{"compound": "Ti7HfN8", "space_group": "Fm-3m", "method": "PBEsol+SOC", "T_c using a Morel–Anderson pseudopotential μ* of 0.10 [K]": 13, "T_c using a Morel–Anderson pseudopotential μ* of 0.16 [K]": 7.0}
{"compound": "RuNb3Ti2", "space_group": "P63/mmc", "method": "r2SCAN", "T_c using a Morel–Anderson pseudopotential μ* of 0.10 [K]": 0.47, "T_c using a Morel–Anderson pseudopotential μ* of 0.16 [K]": 0.00}
{"compound": "MoP2", "space_group": "Cmc21", "method": "r2SCAN", "T_c using a Morel–Anderson pseudopotential μ* of 0.10 [K]": 0.00, "T_c using a Morel–Anderson pseudopotential μ* of 0.16 [K]": 0.00}
{"compound": "RhNi2La4", "space_group": "Fdd2", "method": "r2SCAN", "T_c using a Morel–Anderson pseudopotential μ* of 0.10 [K]": 9.1, "T_c using a Morel–Anderson pseudopotential μ* of 0.16 [K]": 7.0}
{"compound": "Y8Rh5C12", "space_group": "C2/m", "method": "PBEsol", "T_c using a Morel–Anderson pseudopotential μ* of 0.10 [K]": 1.1, "T_c using a Morel–Anderson pseudopotential μ* of 0.16 [K]": 0.32}
{"compound": "Pd4Mo", "space_group": "I4/m", "method": "r2SCAN", "T_c using a Morel–Anderson pseudopotential μ* of 0.10 [K]": 0.48, "T_c using a Morel–Anderson pseudopotential μ* of 0.16 [K]": 0.00}
{"compound": "BiIn2Te", "space_group": "R-3m", "method": "r2SCAN", "T_c using a Morel–Anderson pseudopotential μ* of 0.10 [K]": 2.5, "T_c using a Morel–Anderson pseudopotential μ* of 0.16 [K]": 1.2}
{"compound": "AgNiLa", "space_group": "Cmcm", "method": "r2SCAN", "T_c using a Morel–Anderson pseudopotential μ* of 0.10 [K]": 1.5, "T_c using a Morel–Anderson pseudopotential μ* of 0.16 [K]": 0.48}
{"compound": "B2 YZn", "space_group": "Pm-3m", "method": "r2SCAN", "T_c using a Morel–Anderson pseudopotential μ* of 0.10 [K]": 2.2, "T_c using a Morel–Anderson pseudopotential μ* of 0.16 [K]": 0.76}
{"compound": "C36 Zn2Nb", "method": "r2SCAN", "T_c using a Morel–Anderson pseudopotential μ* of 0.10 [K]": 0.00, "T_c using a Morel–Anderson pseudopotential μ* of 0.16 [K]": 0.00}
{"compound": "YNiGa4", "space_group": "Cmcm", "method": "r2SCAN", "T_c using a Morel–Anderson pseudopotential μ* of 0.10 [K]": 1.1, "T_c using a Morel–Anderson pseudopotential μ* of 0.16 [K]": 0.25}
{"compound": "Ru3W", "space_group": "P63/mmc", "method": "PBEsol+SOC", "T_c using a Morel–Anderson pseudopotential μ* of 0.10 [K]": 7.8, "T_c using a Morel–Anderson pseudopotential μ* of 0.16 [K]": 4.1}
{"compound": "Y3Au2", "space_group": "P4/mbm", "method": "PBEsol+SOC", "T_c using a Morel–Anderson pseudopotential μ* of 0.10 [K]": 0.54, "T_c using a Morel–Anderson pseudopotential μ* of 0.16 [K]": 0.11}
{"compound": "CaNiGe", "space_group": "P4/nmm", "method": "r2SCAN", "T_c using a Morel–Anderson pseudopotential μ* of 0.10 [K]": 1.8, "T_c using a Morel–Anderson pseudopotential μ* of 0.16 [K]": 0.58}
{"compound": "hexagonal NiSb", "method": "PBEsol+SOC", "T_c using a Morel–Anderson pseudopotential μ* of 0.10 [K]": 0.00, "T_c using a Morel–Anderson pseudopotential μ* of 0.16 [K]": 0.00}
{"compound": "Sr2Au3ZnGe4", "space_group": "P-4m2", "method": "r2SCAN", "T_c using a Morel–Anderson pseudopotential μ* of 0.10 [K]": 2.1, "T_c using a Morel–Anderson pseudopotential μ* of 0.16 [K]": 0.91}
{"compound": "BaAuZn2Ge", "space_group": "I4mm", "method": "r2SCAN", "T_c using a Morel–Anderson pseudopotential μ* of 0.10 [K]": 0.88, "T_c using a Morel–Anderson pseudopotential μ* of 0.16 [K]": 0.22}
{"compound": "Nb2Se", "space_group": "C2/m", "method": "r2SCAN", "T_c using a Morel–Anderson pseudopotential μ* of 0.10 [K]": 4.5, "T_c using a Morel–Anderson pseudopotential μ* of 0.16 [K]": 2.0}
{"compound": "Zr2HfN3", "space_group": "P-3m1", "method": "r2SCAN", "T_c using a Morel–Anderson pseudopotential μ* of 0.10 [K]": 16, "T_c using a Morel–Anderson pseudopotential μ* of 0.16 [K]": 10}
{"compound": "Al16Pt7Zr6", "space_group": "Fm-3m", "method": "r2SCAN", "T_c using a Morel–Anderson pseudopotential μ* of 0.10 [K]": 2.1, "T_c using a Morel–Anderson pseudopotential μ* of 0.16 [K]": 0.72}
{"compound": "Y2VIr3", "space_group": "R-3m", "method": "r2SCAN", "T_c using a Morel–Anderson pseudopotential μ* of 0.10 [K]": 0.17, "T_c using a Morel–Anderson pseudopotential μ* of 0.16 [K]": 0.00}
{"compound": "InNi2La2", "space_group": "P4/mbm", "method": "r2SCAN", "T_c using a Morel–Anderson pseudopotential μ* of 0.10 [K]": 3.5, "T_c using a Morel–Anderson pseudopotential μ* of 0.16 [K]": 1.9}
{"compound": "Ni2LiP2", "space_group": "I4/mmm", "method": "r2SCAN", "T_c using a Morel–Anderson pseudopotential μ* of 0.10 [K]": 0.59, "T_c using a Morel–Anderson pseudopotential μ* of 0.16 [K]": 0.00}
{"compound": "LaY5In6", "space_group": "Immm", "method": "r2SCAN", "T_c using a Morel–Anderson pseudopotential μ* of 0.10 [K]": 0.00, "T_c using a Morel–Anderson pseudopotential μ* of 0.16 [K]": 0.00}